optB88-vdW gives carbon dioxide (CO2) (P42/mnm) (remark: doubtful) a mh* (harmonic average over directions) of 2.952 m₀.
rVV10 gives Ti2Nb3Ru5 (P4/mmm) an electronic density of states near the Fermi level (within about 0.2 eV) of 0.936 states/eV per atom.
r2SCAN meta-GGA gives the Ti-Nb-Fe compound Ti3NbFe (C2/m) (8 GPa) a maximum first-shell Fe–neighbour separation r_max of 2.571 angstrom and a volumetric change of -4.775 %.
AFQMC gives AlAsS4 (I-4) a cohesive energy per atom of 3.664 eV per atom.
DFT (PBEsol) gives CuBSSe (Cc) (+0.8% biaxial strain parallel to (100)) a photon energy at which the absorption coefficient reaches 10 μm⁻¹ of 2.618 eV, a reflectance (589 nm) of 32.17 %, an index of refraction n for 589 nm light of 3.620, an extinction coefficient at 589 nm of 0.041, an index of refraction n for 193 nm light of 2.623 and an extinction coefficient at 193 nm of 1.839.
DFT (PBEsol) gives diyttrium carbide electride ([11-20], [0001] shear strain component = +3.38%) a calculated band gap Eg of 0.00 eV. Experiment gives unstrained Y2C (R-3m) a band gap of 0 eV (metallic, no gap).
DFT (PBEsol) predicts that Ge2MnReO6 (Fm-3m) (remark: doubtful) has a ΔHf of -1.11 eV per atom.
HSE06 hybrid DFT predicts that AgPbSeF (P4/nmm) (+1% biaxial strain parallel to (001)) has a calculated minimum direct band gap of 2.392 eV, a strain energy of 0.879 meV atom⁻¹ and a direction-averaged in-plane stress σip (positive for tension) of 0.820 GPa.
MACE-MPA-0 (machine-learned potential) predicts that Rb2LiInH6 (Fm-3m) (remark: without LO-TO splitting) has a highest Γ-point phonon frequency of 1266 1/cm.
r2SCAN meta-GGA gives Co2Ni3Pt5Cu6 (P1) (P1 order with 41% unlike pairs) a magnetic moment per atom of 0.42 Bohr magnetons per atom.
OFR2 gives CaSr2RhO5 (calcium strontium rhodium oxide) (Immm) an electronic density of states near the Fermi level (within about 0.2 eV) of 0.302 states/eV per atom.
HSEsol predicts that PSeCl (P21/m) has a calculated band gap Eg of 0.95 eV.
r2SCAN meta-GGA predicts that CsK2TlCl4 (P2/m) (+1.5% biaxial strain in the (010) plane) has a maximum first-shell K–neighbour separation r_max of 3.275 angstrom and a lattice strain perpendicular to the (010) planes of -1.347 %.
r2SCAN meta-GGA gives a sheet of InCl3 an E_vac − E_CBM of 3.96 eV.
PBEsol+DMFT predicts that Ti2VSSe5 (P3m1) (+4.5% shear strain between [11-20] and [1-100]) has a max. long-lived d moment (PM state) of 0.942 Bohr magnetons, a largest instantaneous d-electron local moment of 2.001 Bohr magnetons and a QP mass enhancement of 1.788.
HSE06 hybrid DFT gives FeCo6Ge (iron cobalt germanide) (P-6m2) (remark: doubtful: the run may have ended in a false, metastable or unconverged electronic or spin state) a magnetic moment per atom of 1.66 Bohr magnetons per atom.
r2SCAN meta-GGA predicts that ZrMo2S8 (zirconium molybdenum sulfide) (P-3m1) has a mh* (harmonic average over directions) of 0.713 m₀.
OFR2 gives the V-Ni-Cu compound VNi5Cu2 (I4/mmm) (+2.4% biaxial strain parallel to (001)) an electronic density of states near the Fermi level (within about 0.2 eV) of 0.657 states/eV per atom.
DFT (PBEsol) gives the W-Co-Ag compound W2CoAg (Pmm2) (8 GPa) an average volume per atom of 13.9 Å³/atom.
HSE06 hybrid DFT gives Dy6Al2O (Fm-3m) an electronic density of states near the Fermi level (within about 0.2 eV) of 0.534 states/eV per atom, a spin polarisation near the Fermi level of 64.18 % and a maximum atom-resolved spin moment of 5.121 Bohr magnetons.
SevenNet-0 (machine-learned potential) gives the Mn-Al-Zn compound Mn2AlZn (P4/mmm) a bulk modulus B0 of 96 GPa.
r2SCAN meta-GGA gives V5CoSi2 (vanadium cobalt silicide) (P-4m2) ([110] axis strained uniaxially by +3.6%) a length of lattice vector a of 4.669 angstrom, a length of lattice vector c of 4.607 angstrom, a ρ_calc of 6.121 g cm⁻³, a ⟨dNN⟩ of 2.383 angstrom, a min. Si–1NN distance of 2.571 angstrom and a maximum first-shell Si–neighbour separation r_max of 2.645 angstrom.
HSE06 hybrid DFT gives 2H-barium nickelate (P63/mmc) a length of lattice vector a of 5.644 angstrom, a length of lattice vector c of 4.778 angstrom, a ρ_calc of 6.149 g cm⁻³, a ⟨dNN⟩ of 2.053 angstrom, a min. Ni–1NN distance of 1.859 angstrom and a maximum first-shell Ni–neighbour separation r_max of 1.859 angstrom. Measurements on BaNiO3 (P63/mmc) find a = 5.629, c = 4.811 Å (2H-BaNiO3 type).
SevenNet-l3i5 (machine-learned potential) predicts that LaNi2Ga (P63/mmc) has a ΔHf of -0.53 eV per atom.